Simulation summary

At the r²SCAN level, an antimony-for-silicon substitution (SbSi) in MnSiN2 (No. 33) (substituted fraction x = 1/8) shows an a-axis length of 5.277 angstrom, a length of lattice vector b of 6.523 angstrom, a unit cell dimension c of 5.162 angstrom, a mean dopant-site bond length (CN = 4) of 2.073 angstrom and a relative change in volume per atom of 3.754 %. At the PET-OMat-S (machine-learned potential) level, the (0 1 0) surface of HfWN2O2 (No. 7) (5.0-Å-thick slab) shows a specific surface energy of 0.51 J m⁻². According to GGA-PBEsol, a barium-for-yttrium substitution (BaY) in Cs2AgYCl6 (No. 225) (substituted fraction x = 1/4) has a substitution energy E_sub of 2.13 eV. According to optB88-vdW, I substituting for S (site 3 of 4) in NbW2S4Se2 (Cm) (1 in 12) has an electronic DOS in a window of about ±0.4 eV centered on the Fermi energy of 0.233 states/eV per atom. At the GGA-PBEsol level, Ruddlesden-Popper Ba2SnO4 (I4/mmm) shows a calculated E_gap of 2.68 eV. According to revPBE, InGaAsN (No. 24) (remark: doubtful) has an electronic DOS in a window of about ±0.4 eV centered on the Fermi energy of 0.014 states/eV per atom. According to PW91, Li2CuW2O8 (No. 2) has a magnetization M of 0.08 Bohr magnetons per atom. At the LDA level, an aluminum-for-silicon substitution (AlSi) in ordered Ge0.5Si0.5O2 (No. 9) (x_Al = 25%) shows a net μ_spin per cell of 1 Bohr magnetons and a maximum spin magnetic moment on a single atom of 0.126 Bohr magnetons. According to r²SCAN, an indium-for-copper substitution (InCu) in SnCuO2 (No. 99) (substituted fraction x = 1/8) (remark: doubtful: it includes the strain energy of another functional's geometry) has a substitution energy E_sub of -1.99 eV. According to GGA-PBEsol, rock-salt PbTe (Fm-3m) has an a-axis length of 6.436 angstrom. When it is measured, a = 6.46 Å (cubic, 298 K). At the GGA-PBE level, a neutral Hf vacancy (site 1 of 3) in HfSiC2 (P3m1) (36-atom cell, from the pure elements) (remark: doubtful: it includes the strain energy of another functional's geometry) shows an energy of formation of 7.16 eV. At the GGA-PBE level, a neutral indium-on-phosphorus antisite (InP) in Pt5InP (No. 123) (supercell of 28 atoms) shows a mean outward relaxation of the nearest neighbours around the defect of 0.148 angstrom and a maximum host-atom displacement of 0.148 angstrom. According to LDA, a (010) film of Fe3Co (parent-cubic {110} orientation, thickness of about 8 Å, with replacement of the outermost cobalt by manganese) has a magnetization M of 2.47 Bohr magnetons per atom. At the GGA-PBEsol level, the (1 0 0) surface of MoRuGe2 (No. 4) (9.8-Å-thick slab) shows a mean distance to the closest neighbouring atom of 2.465 angstrom, a geometric slab thickness excluding atomic radii of 8.879 angstrom and a minimum nearest-neighbour distance of 2.391 angstrom. At the r²SCAN level, Zn substituting for Cr in CrF3 (R-3c) (12.5% Zn) shows a net μ_spin per cell of 20 Bohr magnetons and a maximum spin magnetic moment on a single atom of 2.846 Bohr magnetons. According to GGA-PBE, the (100) surface of CoPdSi2 (P21) (13.8 Å film) has a workfunction of 4.67 eV.